According to DFT (r2SCAN), an O atom (bonded to 2 Ga and 1 Zn; 2.83 Å from the defect) at an O vacancy holding one H (charge +1; as H on metal; the missing O was bonded to 2 In and 1 Ga; nearest metals Ga at 1.7 Å, In at 2.0 Å, In at 2.4 Å, Ga at 3.3 Å and Zn at 3.8 Å) in low-density non-crystalline InGaZnO4 (mass density 4.75 g/cm³) (remark: not checked against measurements; a learned potential made the glass; without the cell's charged background, about 0.2 eV higher per unit of positive charge; with the core hole its sign may differ) has an O 1s XPS binding energy shift (initial-state approximation) referenced to the mean of all O sites in the defect-free film of 0.03 eV and an O 1s binding energy shift without final-state effects, relative to the same atom in the absence of the defect of 0.17 eV.